When an SnS-type monolayer of SnTe (at -2% strain along the zigzag axis with the other axis held, relaxed from a polar start) is calculated with LDA (remark: not checked against measurements; it has no polar well), the lattice parameter in the armchair direction is 4.436 Å, the lattice constant along the zigzag direction is 4.347 Å, the height difference h between the uppermost and lowermost atomic planes is 3.15 Å, the armchair component of the polar cation displacement is 0.000 Å, the normal component of the 2D stress tensor along armchair (tension-positive convention) is -0.63 N/m and the σ_zigzag (2D, tension positive) is -1.10 N/m.
We ran LDA on an SnS-type monolayer of GeS (at -2% strain along the armchair axis with the other axis held, relaxed from a polar start) (remark: not checked against measurements) and found that its lattice parameter in the armchair direction is 3.885 Å, its lattice constant along the zigzag direction is 3.715 Å, its height difference h between the uppermost and lowermost atomic planes is 2.39 Å, its armchair component of the polar cation displacement is 0.269 Å, its in-plane polarization P_2D is 323 pC/m and its mean effective charge of a metal cation over its polar off-centre shift is 5.4 e.